Calculated properties

An In atom (bonded to 6 O at 2.10 to 2.34 Å) in amorphous InGaZnO4 (cooled at 3 K/ps) (defect-free, quenched sample 7) was studied in LAK on r²SCAN geometries (remark: such values missed their lab check, which had only other elements; a learned potential made the glass; the sign means little, as η is near 1), where its quadrupole coupling C_Q of ¹¹⁵In equals -179 MHz.